DFT results

With HSE06 at r2SCAN's lattice, we obtain for Sn on Ga's site next to interstitial H in zinc-blende GaAs (space group F-43m) (charge 0, C3v symmetry) a H–Sn bond length at the defect (64-site supercell, single k-point) of 1.823 Å.

With LDA, we obtain for ZrO₂:Cr (Pca2₁, 12.5% cation-site substitution, 3.12% of O sites vacant for charge balance) (stress-free, Zr₂₈Cr₄O₆₂ SQS supercell, one configuration) (remark: not checked against measurements) an a-axis length of 5.175 Å, a unit-cell edge b of 4.983 Å and a cell length c of 5.023 Å.

Calculations on Si-site B neighboring Si-site B in α-quartz SiO₂ (space group P3₂21) (lowest formation energy configuration for each q) with r2SCAN (remark: the pair may not be bound; not checked against measurements) yield a lowest diagonal component of the elastic dipole tensor in its principal axes, for charge state -2 and a Fermi level at the valence band edge (positive if it swells the crystal) of -9.2 eV, an intermediate principal value of the elastic dipole tensor (positive = expansive) for charge state -2, Fermi level at the VBM of -7.3 eV and a largest principal value of the elastic dipole tensor in charge state -2 with the Fermi level at the VBM (positive for lattice expansion) of -3.7 eV.

With r2SCAN, we obtain for an interstitially incorporated O₂ molecule in amorphous gallium-zinc oxide (Ga:Zn molar ratio of 1:5) (adjacent to a void, where the charge 0 state is a triplet O₂ molecule with one O bound to Zn (2.47 Å) and one bound to no metal) (remark: a learned potential made the glass; not checked against measurements, and a related check on crystals missed; one site in one model) a (0/-) level's depth below the conduction band minimum of 0.53 eV.

With HSE06, we obtain for O-site F neighboring a vacancy on the Hf sublattice in m-HfO₂ (lowest formation energy configuration for each q) (remark: not checked against measurements) a lowest diagonal component of the elastic dipole tensor in its principal axes, for charge state -3 and a Fermi level at the valence band edge (positive if it swells the crystal) of 3.7 eV, an intermediate principal value of the elastic dipole tensor (positive = expansive) for charge state -3, Fermi level at the VBM of 5.0 eV and a largest principal value of the elastic dipole tensor in charge state -3 with the Fermi level at the VBM (positive for lattice expansion) of 17.6 eV.

With r2SCAN, we obtain for an O atom (bonded to 2 In and 2 Ga; 3.49 Å from the defect) at interstitial H (charge +1; as a hydroxyl; nearest metals Zn at 2.3 Å, Zn at 2.3 Å, In at 2.6 Å, Ga at 2.8 Å and In at 3.0 Å) in amorphous In-Ga-Zn oxide (In:Ga:Zn = 2:1:1) (remark: such values missed their lab check; a learned potential made the glass) a ¹⁷O QCC (C_Q) of -2.97 MHz and an asymmetry parameter of the nuclear quadrupole interaction of 0.85.

With RPBE + defect scattering theory, we obtain for Ru-site Cu in cubic RuSi (space group Pm3̄m) (remark: not checked against measurements) a specific residual resistivity (dilute limit) of 2.36 μΩ cm per at.%.

Calculations on C–H bond scission in C5H6* to give C5H5* and H* on Mo(110) with optB88-vdW//rev-vdW-DF2 (remark: not checked against measurements) yield a reaction energy for separately adsorbed reactants and products of -0.66 eV.

With r2SCAN+rVV10, we obtain for the etch step PF3(g) → F (on 2 Mg) + PF2 (on 2 Mg and 1 O) (PF3 breaking its P-F bond) on unpassivated MgO(100) surface (simulation cell of 1.41 nm²) (remark: the path starts from an adduct; the saddle covers only a later part of the step; the saddle may be that of another motion) a zero-point correction to the activation barrier (from the start of the path) of -0.01 eV.

With ωB97M-V//ωB97X-D3(BJ), we obtain for the polar dissociation of an isolated C₂N₂ molecule to NCC⁻ and N⁺ by electron impact (parent molecule: cyanogen) (remark: not checked against measurements) a reaction threshold energy from thermochemistry at 0 K of 20.33 eV.

Calculations on potassium interstitial in amorphous GeO₂ (charge: +1, configurational average over supercells) with r2SCAN+rVV10 on r2SCAN geometries (remark: not checked against measurements; a learned potential made the glass) yield an energy barrier to migrate 10 Å from the most stable site of 0.56 eV.

With PBEsol ΔSCF on r2SCAN+rVV10 geometries, we obtain for a C atom (in C6H18N3Sn; bonded to 3 H and N; C-N 1.47 Å; one of 5 alike) of reacted Sn(NMe2)4 (split into C6H18N3Sn (on Ru) and C2H6N (on Ru)) on Ru(0001) slab with an ordered (2×2) overlayer of O adatoms in threefold hcp positions (¼ monolayer) (surface concentration Γ = 0.99 nm⁻²) (remark: not checked against measurements; other products may be lower) a vacuum-referenced C 1s binding-energy shift (using the adsorbate-free surface work function) relative to C bonded to 3 H and N in gaseous Sn(NMe2)4 of -0.75 eV.

With PBEsol, we obtain for Mg at the Σ9 (221)[1-10] symmetric tilt grain boundary in fcc Cu (one solute atom per 0.77 nm²) (remark: only its sign in r2SCAN was checked against measurements) a solute-induced change in the work of separation per solute atom in the Rice-Wang model, solute staying where cleavage leaves it (negative = embrittling) of -0.24 eV.

Calculations on the In–P bond-breaking reaction of the InP model cluster In(OH)₂(H₂O)-PH₂ with AcOH in water (3 added explicit waters, c(etchant) = 1 mol/L, via initial addition of the new group to the metal) with PBE0-D3(BJ)/SMD//B3LYP-D4 (remark: this method missed its lab check; in ωB97M-V/SMD it lies below a neighboring minimum, so is no barrier from that side; includes the metal's uptake of water; the metal may hold too few waters) yield a ΔG(isolated reactants → In–P cleavage TS4) at 25 °C of 9.6 kJ mol⁻¹.

Calculations on the reaction N2H4(g) + H* → N2H3* + H2(g) (exchange with a surface group; the molecule's H atom bonds to the surface group's H atom, and the rest of the molecule stays on the surface) at a surface Ga atom on otherwise unpassivated GaN(101̄0) surface (A = 1.32 nm² per surface cell) with transition-state theory on r2SCAN+rVV10 (remark: not checked against measurements; the barrier may be largely the molecule's release from another site) yield a log10 of the gas-surface reaction rate in s⁻¹ per free site at a reactant gas pressure of 1 Torr and 700 °C of 1.8, a log10 of the gas-surface reaction rate in s⁻¹ per free site at a reactant gas pressure of 1 Torr and 900 °C of 1.7, a log10 of the gas-surface reaction rate in s⁻¹ per free site at a reactant gas pressure of 1 Torr and 1100 °C of 1.8, a log10 of the surface reaction rate constant in s⁻¹, starting from the adsorbed state, at 700 °C of 3.0, a log10 of the surface reaction rate constant in s⁻¹, starting from the adsorbed state, at 900 °C of 4.8 and a log10 of the surface reaction rate constant in s⁻¹, starting from the adsorbed state, at 1100 °C of 6.1.

With ωB97X-D3(BJ), we obtain for the transition state of the gas-phase ligand exchange Pt(CH3)2(cod) + SiH2Cl2 → Pt(CH3)(cod)Cl + SiH2ClCH3 (singlet path; cod: 1,5-cyclooctadiene) an interatomic distance R(Pt-C) of the cleaving bond of 2.34 Å, a Mayer bond order (MBO) of the Pt–C bond being broken of 0.32, an interatomic distance R(Si-Cl) of the cleaving bond of 2.29 Å, a Mayer bond order (MBO) of the Si–Cl bond being broken of 0.75, a forming Pt–Cl bond length of 3.11 Å and a Pt–Cl Mayer bond order (forming bond) of 0.21.

With PBEsol, we obtain for Na interstitial migration in cubic In₂O₃ (path: the lowest for long-range travel, charge +1) (remark: a rival form or path lies close; not checked against measurements) a pressure derivative of the migration barrier, dE_m/dP of 5.5 Å³, a dE_m/dε for in-plane biaxial strain, (001) plane (ε > 0 in tension, min. over orientations) of -86 meV/%, a strain derivative of the migration barrier for biaxial strain in the (001) plane (tensile positive), maximum over orientations of -12 meV/%, a minimum strain derivative of the migration barrier over orientations, uniaxial stress along [110] (tensile strain positive) of -86 meV/% and a maximum strain derivative of the migration barrier over orientations, uniaxial stress along [110] (tensile strain positive) of 42 meV/%.

With PBE0-D3(BJ)//ωB97X-D3(BJ), we obtain for the gas-phase dissociation Ir(acac)(CO) → Ir(CO) + acac (acac: acetylacetonato) (remark: not checked against measurements) an energy required to break the bond at T = 0 K of 3.58 eV.

With r2SCAN on r2SCAN+rVV10 geometries, we obtain for a surface Si atom (bonded to 3 N, and to Cl of the adsorbate; 0.3 Å below the adsorbate-free surface's top heavy atom; one of 2 alike) beside intact adsorbed SiCl4 on clean β-Si₃N₄(0001) surface (surface concentration Γ = 0.67 nm⁻²) (remark: the surface is metastable, as it has a lower form; at best metastable, as a reacted form is lower) an initial-state Bader charge of Si (no core hole) of 2.99 e, a Bader charge on Si in the core-hole state, including the charge of the hole of 2.79 e and a spread of the Si 2p3/2 initial-state shifts across like atoms (highest minus lowest) of 0.18 eV.

With r2SCAN with semicore states, we obtain for an In atom (bonded to 6 O at 2.06 to 2.52 Å) in a-InGaZnO₄ (cooling rate 270 K/ps) (non-defective cell, melt-quench realization 8) (remark: such values missed their lab check, which had only other elements; a learned potential made the glass) a ¹¹⁵In NMR quadrupolar coupling parameter C_Q of 242 MHz.

With B2GP-PLYP-D3(BJ)//ωB97X-D3(BJ), we obtain for Ni(CO)₂(OH₂) → Ni(CO)₂ + H₂O (gas phase) (remark: not checked against measurements) an energy required to break the bond at T = 0 K of 0.79 eV.

Calculations on wurtzite-structure ZnO with 66.7% of its cation sites occupied by Mg ((0001) epitaxial film, biaxial strain of -1%, alloy modelled by one Mg₃₂Zn₁₆O₄₈ SQS, spatially uniform P reversal passing through hexagonal BN-like layers) with r2SCAN+rVV10 (remark: not checked against measurements) yield a polarization reversal barrier of 198.8 meV per formula unit and an energy offset of the reversed-polarization state from the starting state, without dopant migration of -0.2 meV per formula unit.

With HSE06-D3(BJ)//r2SCAN+rVV10, we obtain for the etch step (*Si)2(*SiH)Si(NH2) + HF(g) → (*Si)2SiF(NH2) + *SiH2 (HF breaking the Si-Si dimer bond) on Si(100)-(2×1), with one NH2 and one H on each dimer, and every NH2 on the same side of the row (1.18 nm² cell) (remark: its k-points omit Γ, so the gap may be too wide) a theoretical energy gap Eg of the thin slab with its surface states prior to the reaction of 1.96 eV, an E_HOMO − E_vac of the slab before reaction of -4.82 eV, an E_LUMO − E_vac of the slab before reaction of -2.86 eV, a theoretical thin-slab energy gap at the reaction saddle point, taking surface states into account of 2.05 eV and a theoretical bandgap of the thin slab with surface states in the adsorbed-product configuration of 2.05 eV.

With B2GP-PLYP-D3(BJ)//ωB97X-D3(BJ), we obtain for the gas-phase dissociative ionization e⁻ + MgCp(SH) → MgCp + SH⁺ + 2 e⁻ (remark: not checked against measurements) a reaction threshold energy from thermochemistry at 0 K of 13.88 eV.